| Compound | Space group | Functional | Net moment [μB per atom] |
|---|---|---|---|
| CaBe2BN3 | Amm2 | r2SCAN+rVV10 | 0.00 |